Computed values

HSE06 ΔSCF predicts that a Y atom (bonded to 6 O at 2.13 to 2.67 Å; 0.5 Å into the amorphous Y2O3 from the interface) in a stack of amorphous Y2O3 on amorphous SiO2 (remark: atoms' shifts narrowly missed their lab check; one small model of the interface) has an Y 3d core-level shift with respect to the mean binding energy in the a-Y$_{2}$O$_{3}$ interior of 0.96 eV.

r2SCAN ΔSCF gives C-type yttrium sesquioxide (atom: Y with 6 O at 2.28 Å) (remark: such values missed their lab check) an Y 3d XPS chemical shift vs. the mean of all yttrium sites in the defect-free crystal of 0.08 eV.

HSE06 ΔSCF on r2SCAN geometries predicts that hafnium-site yttrium next to an oxygen vacancy in ordered Hf$_{0.5}$Zr$_{0.5}$O$_{2}$ [Pc] (polar orthorhombic phase, Hf and Zr in alternate (001) planes, charge +1, on the O site with 2 Hf at 2.04 to 2.13 Å and 1 Zr at 2.17 Å, atom: Y with 7 O at 2.18 to 2.89 Å, part of the defect) (remark: such values missed their lab check, which had only other elements) has an Y 3d BE shift referenced to the yttrium-on-hafnium defect with charge -1 of 0.84 eV.